Computed values

| formula | space group | system | functional | remark | result |
|---|---|---|---|---|---|
| orthorhombic SrHfO₃ | Pnma | vanadium substitutional on Sr, on 1 of 8 sublattice sites | HSE | doubtful: the cells may differ in a second way, such as a distortion that only some of them made, so their differences needn't come from the stated change | mean distance between the dopant and its 8 nearest neighbours 2.546 Å |
| NiSi2 | Fm-3m | Hf substituting for Ni, 1 in 8 | r²SCAN | - | mean distance between the dopant and its 8 nearest neighbours 2.607 Å; relative change in volume per atom 5.862 % |
| Fe1 Ru5 Sc6 | C2/m | Ni substitutional on Ru (site 1 of 3), on 1 of 10 sublattice sites | r²SCAN | - | mean distance between the dopant and its 8 nearest neighbours 2.772 Å; relative change in volume per atom -0.297 % |
| Fe3Ge | Fm-3m | Pt substituting for Fe (next to 8 Fe), 16.7% Pt | GGA-PBEsol | - | mean distance between the dopant and its 8 nearest neighbours 2.613 Å; relative change in volume per atom 9.374 % |